According to SevenNet-l3i5 (machine-learned potential), La6SnPb2 (Amm2, No. 38) (remark: doubtful) has a formation energy of -0.6 eV/atom. According to DFT (PBEsol), Fe3PtPdNi7 (Pmmm, No. 47) has a formation energy of -0.1 eV/atom. According to DFT (r2SCAN), Ti3B2O (C2/m, No. 12) has a formation energy of -1.4 eV/atom. According to OFR2, Pd3Ag2Sn (Cmmm) has a formation energy of -0.3 eV/atom. At the vdW-DF-cx level, OF2 (Pnma, No. 62) shows a formation energy of -0.1 eV/atom. According to PET-OMat-S+D3(BJ) (machine-learned potential), AuGaSe2 (Ibam, No. 72) has a formation energy of -0.2 eV/atom. According to r²SCAN+rVV10, ordered Mg0.2Hg0.4Zn0.4Se (R3m, No. 160) has a formation energy of -0.7 eV/atom. According to SCAN+rVV10, TeAsBr (C2/m, No. 12) has a formation energy of -0.3 eV/atom. According to PET-OMAD-S (machine-learned potential), MgLa2Li3Al4 (P-4m2, No. 115) has a formation energy of -0.1 eV/atom. According to N12, Ti2GaC (R3m, No. 160) (remark: doubtful: it includes the strain energy of another functional's geometry) has a formation energy of -0.8 eV/atom. At the DFT (r2SCAN) level, MnFe2Pt2Pd5 (P4/mmm, No. 123) shows a formation energy of -0.2 eV/atom. At the PET-OMat-S (machine-learned potential) level, CaCoC (P4/nmm, No. 129) shows a formation energy of -0.1 eV/atom. At the DFT (r2SCAN) level, BaHfTa2O8 (P-3m1, No. 164) shows a formation energy of -3.3 eV/atom. According to PBEsol+D3, ordered NaBr0.5I0.5 (P4/mmm, No. 123) has a formation energy of -1.8 eV/atom. According to DFT (PBEsol), K2MgC2O6 (R-3m) has a formation energy of -2.0 eV/atom. According to DFT (r2SCAN), Rh6PdPt (Cmmm) has a formation energy of 0.0 eV/atom. At the DFT (PBEsol) level, CuAl2PS2 (I-4m2) shows a formation energy of -0.7 eV/atom. At the hybrid DFT (HSE06) level, ordered Mg1.5Hg0.5Ag (P4/mmm, No. 123) (remark: doubtful: it includes the strain energy of another functional's geometry) shows a formation energy of -0.2 eV/atom. At the PET-OMat-S (machine-learned potential) level, ordered CdGe0.5Si0.5As2 (P1, No. 1) shows a formation energy of 0.0 eV/atom. At the DFT (LDA) level, CuBeSe2 (I-42d, No. 122) (remark: doubtful: it includes the strain energy of another functional's geometry) shows a formation energy of -0.4 eV/atom. According to OFR2, WMoRuNi (Pmm2, No. 25) has a formation energy of 0.1 eV/atom. According to PET-MAD-S 1.6 (machine-learned potential), BaIn3 (Pm-3m, No. 221) has a formation energy of -0.4 eV/atom. According to DFT (LDA), YScCSe (P63mc, No. 186) has a formation energy of -1.2 eV/atom. At the DFT (PBEsol) level, NiRhCu6 (P4/mmm) shows a formation energy of 0.0 eV/atom. At the PET-OMat-S (machine-learned potential) level, Cu3AuSn6 (R-3m, No. 166) shows a formation energy of 0.0 eV/atom. According to rSCAN, RbKNaSb (P63mc) has a formation energy of -0.5 eV/atom. At the RPA@PBEsol level, VAu (R-3m, No. 166) (remark: doubtful: it includes the strain energy of another functional's geometry) shows a formation energy of 0.1 eV/atom. According to SCAN+rVV10, ordered Cs0.6Na0.4Cl0.6I0.2Br0.2 (I-4m2, No. 119) (remark: doubtful: it includes the strain energy of another functional's geometry) has a formation energy of -2.0 eV/atom. At the LAK level, MgHfCu4 (F-43m, No. 216) (remark: doubtful: it includes the strain energy of another functional's geometry) shows a formation energy of -0.1 eV/atom. At the DFT (PBEsol) level, Ag8InSn2 (C2/m, No. 12) shows a formation energy of 0.0 eV/atom. According to PET-OMat-S (machine-learned potential), In2Ga3AlAs6 (P1, No. 1) has a formation energy of -0.3 eV/atom. At the DFT (r2SCAN) level, ThRhAs (P-43m) shows a formation energy of -0.5 eV/atom.